First-principles data

Zr₂Co₂Au (Immm) by PET-OMat-S (machine-learned potential) => volume 16.5 Å³/atom
Zr₂NiSi₂ (Immm) by PET-OMat-S (machine-learned potential) => bulk modulus 139 GPa
LaCo2 (Fd-3m), spins ferromagnetic by DFT (LDA) (remark: doubtful: it includes the strain energy of another functional's geometry) => formation energy -0.10 eV/atom
Co₅In₂Ni (R3m), +1% biaxial strain in the (10-10) plane by DFT (r2SCAN) => density of states within about 0.2 eV of the Fermi level 0.765 states/eV per atom, spin polarisation near the Fermi level -56.07 %, largest spin moment on one atom 2.131 μB, energy relative to the unstrained cell 1.328 meV/atom, mean in-plane stress, positive in tension 1.626 GPa